Crystal & Case & Method & Remark & ¹⁷O quadrupolar coupling constant C_Q [MHz] \\
\hline
amorphous InGaZnO4 cooled from the melt at 270 K/ps & O atom (bonded to 1 In and 2 Ga; 1.62 Å from the defect) at an O vacancy (charge +2; the missing O was bonded to 2 In and 1 Ga; nearest metals Ga at 1.9 Å, In at 2.4 Å, In at 2.6 Å, Ga at 3.5 Å and Ga at 3.5 Å) & LAK on r²SCAN geometries & such values missed their lab check; a learned potential made the glass & 3.91 \\